low-density a-InGaZnO₄ (ρ = 5.53 g/cm³), Ga atom (bonded to 4 O at 1.85 to 1.87 Å), defect-free, quenched sample 4; HSE06 on r²SCAN geometries (remark: such values missed their lab check; a learned potential made the glass; the sign means little, as η is near 1); ⁷¹Ga quadrupolar coupling constant C_Q: 7.8 MHz